First-principles data

Q: What does PBE give for the (010) facet of silicon carbide (Cm) (7.0 Å thick film)?
A: The mean distance to the nearest neighbour is 1.708 Å, the distance between the film's outermost nuclei is 5.987 Å and the shortest distance between two atoms is 1.411 Å.

Q: What does r2SCAN give for a 2D sheet of CrTa3Te7Se (remark: doubtful: it includes the strain energy of another functional's geometry)?
A: The energy of formation is -0.3 eV per atom.